Computed values

crystal; system; theory; remark; vertical charge transition level (charge +2 to +1) above the valence-band maximum of 4H-SiC [eV]; E_rel (q: +2 → +1, after the vertical transition) [eV]; ΔQ = (Σ m_i ΔR_i²)^½ between charge states +2 and +1 [amu^½ Å]
O vacancy near the nitrided SiO2/4H-SiC interface (polar faces); in amorphous SiO2, 3.9 Å from interface 1 (nitrided SiO2 on Si-face 4H-SiC(0001)), site bonded to 2 Si; HSE06; "one site in one model; a metastable level; not converged with the cell's size; this method missed its lab check"; 3.14; 2.16; 3.8